Computed values

- Ag2InAsTe4 (I-4): r2SCAN+rVV10 average volume per atom 33.4 Å³ per atom
- Li2CuNbS4 (Pmn21): DFT-r2SCAN 3d orbital population per Cu atom (occupied states) 9.7, band center ε_3d − E_VBM of occupied Cu states -1.29 eV, 4d orbital population per Nb atom (occupied states) 3.8, 3p orbital population per S atom (occupied states) 4.8, band center ε_3p − E_VBM of occupied S states -2.71 eV
- Mn2Pd5Au5 (C2/m): DFT-r2SCAN average net Bader charge per Mn atom 1.06 e, average net Bader charge per Pd atom -0.11 e, average net Bader charge per Au atom -0.31 e
- KSm2Sb3Se8 (Pnma): r2SCAN+rVV10 3p orbital population per K atom (occupied states) 6.0, band center ε_3p − E_VBM of occupied K states -13.62 eV, 5d orbital population per Sm atom (occupied states) 1.9, 5s orbital population per Sb atom (occupied states) 1.9, band center ε_5s − E_VBM of occupied Sb states -8.44 eV, 5p orbital population per Sb atom (occupied states) 2.5
- In3PTe3 (Pmn21): DFT-HSE06 theoretical E_g 0.58 eV
- CaAu3Sb2 (Immm): DFT-r2SCAN intraband plasma frequency 3.31 eV, square root of the mean-square Fermi velocity 5.89 ×10⁵ m/s, ρ_0 × λ 28.5 ×10⁻¹⁶ Ω m², lowest free-carrier plasma energy 2.63 eV, maximum plasma frequency 3.92 eV, ρλ product along the best axis 21.6 ×10⁻¹⁶ Ω m²
- Rb3KRh2O6 (C2/m): DFT-r2SCAN ΔE_f -1.17 eV/atom
- HfZr2FeRh2Al3 (Amm2): DFT-r2SCAN Fermi-level DOS including spin-orbit effects 0.51 per eV per atom, binding energy per atom relative to free atoms (SOC included) 5.49 eV/atom